At the MACE-MPA-0 (machine-learned potential) level, SiO2 (space group C2221) (shear strain of +1.2% between the [100] and [010] directions) shows a strain-induced change in total energy of 0.158 meV/atom and a shearing stress (τ) of 0.259 GPa.

At the r²SCAN level, RuNb (space group Cmmm) shows a crystal density of 10.21 g/cm3, an average nearest-neighbor distance ⟨d_NN⟩ of 2.706 Å, a lattice parameter a of 6.151 Å, a lattice constant b of 6.765 Å, a cell parameter along the c axis of 3.031 Å and a mean distance between the niobium site and the 14 closest atoms of 2.927 Å.

At the r²SCAN level, VRu2Zn (space group P4/mmm) shows an electronic density of states near the Fermi level (within about 0.2 eV) of 0.647 states/eV per atom and a mean Fermi speed of 3.689 10⁵ m/s.

At the r²SCAN level, Y3Ni2Au (space group P4/mmm) shows a theoretical VBM–CBM gap of 0.00 eV.